DFT results

formula & system & theory & minimum interatomic distance between Cl of the adsorbed molecule and Mo of the substrate surface [angstrom] & nearest molecule-to-surface Mo-Mo distance [angstrom] & precursor Mo height above the top non-hydrogen atom of the undisturbed layer [angstrom] & Bader charge of the adsorbate [e] \\
\hline
bare Mo(110) & MoCl5 adsorbed on a full inhibitor layer of (dimethylamino)dimethyl(3,3,3-trifluoropropyl)silane (bound by SiMe2(C2H4CF3)(NMe2) → SiC7H15NF3* + ½ H2; 2.0 per nm²), less one molecule per cell,, 1.54 nm² cell & r2SCAN+rVV10 & 2.45 & 2.58 & -3.9 & -1.99 \\